HSE06@PBE predicts that a 2D sheet of GeSb₂Te₄ (+2% uniaxial strain along a shortest lattice vector) has a theoretical minimum vertical band gap of 0.759 eV.